[DFT-HSE06] Suzuki-type Li₆CoCl₈: size of the largest magnetic moment inside any cobalt atomic sphere = 2.69 μ_B
[DFT-HSE06] Co(O₂)F₂ (space group P2/c): size of the largest magnetic moment inside any cobalt atomic sphere = 2.66 μ_B, size of the largest magnetic moment inside any oxygen atomic sphere = 0.56 μ_B
[DFT-HSE06] Rb₂Mn₃O₄ (space group C2/c): size of the largest magnetic moment inside any manganese atomic sphere = 3.99 μ_B
[DFT-HSE06] CeAc₄N₅ (space group I4): size of the largest magnetic moment inside any cerium atomic sphere = 0.88 μ_B
[DFT-HSE06] MgHgNiF₆ (space group P3̄1c): size of the largest magnetic moment inside any nickel atomic sphere = 1.76 μ_B
[DFT-HSE06] Li₂IrO₄ (space group C2/m): size of the largest magnetic moment inside any iridium atomic sphere = 0.37 μ_B, size of the largest magnetic moment inside any oxygen atomic sphere = 0.21 μ_B
[DFT-HSE06] BiMnSbO₆ (space group P4₂nm): size of the largest magnetic moment inside any manganese atomic sphere = 3.87 μ_B
[DFT-HSE06] CoFePaO₆ (space group P4₂nm): size of the largest magnetic moment inside any iron atomic sphere = 4.01 μ_B, size of the largest magnetic moment inside any cobalt atomic sphere = 1.23 μ_B
[DFT-HSE06] FeAl₂SnO₆ (space group P1): size of the largest magnetic moment inside any iron atomic sphere = 3.41 μ_B
[DFT-HSE06] Ba3Mn2HfO9 (space group P63/mmc): size of the largest magnetic moment inside any manganese atomic sphere = 2.62 μ_B
[DFT-HSE06] Mn₂FeTaO₆ (space group R3): size of the largest magnetic moment inside any manganese atomic sphere = 4.19 μ_B, size of the largest magnetic moment inside any iron atomic sphere = 3.99 μ_B, size of the largest magnetic moment inside any oxygen atomic sphere = 0.11 μ_B
[DFT-HSE06] Ba₃Fe₂RhO₉ (space group P6₃mc): size of the largest magnetic moment inside any iron atomic sphere = 3.90 μ_B, size of the largest magnetic moment inside any rhodium atomic sphere = 1.26 μ_B, size of the largest magnetic moment inside any oxygen atomic sphere = 0.30 μ_B
[DFT-HSE06] Sr₁₀Fe₁₀O₂₉ (space group Pmmm): size of the largest magnetic moment inside any iron atomic sphere = 3.68 μ_B, size of the largest magnetic moment inside any oxygen atomic sphere = 0.12 μ_B; vs experiment: SrFeO2.9 (alloy, perovskite): ordered moment 2.3 μB (for Fe, 4 K, average over Fe3+ and Fe4+, oxygen-deficient)
[DFT-HSE06] KTiI₃ (space group P1): size of the largest magnetic moment inside any titanium atomic sphere = 1.71 μ_B
[DFT-HSE06] Cs₃HgMn₂Cl₉ (space group R3̄m): size of the largest magnetic moment inside any manganese atomic sphere = 4.48 μ_B
[DFT-HSE06] NbSeS (space group P6₃mc): size of the largest magnetic moment inside any niobium atomic sphere = 0.51 μ_B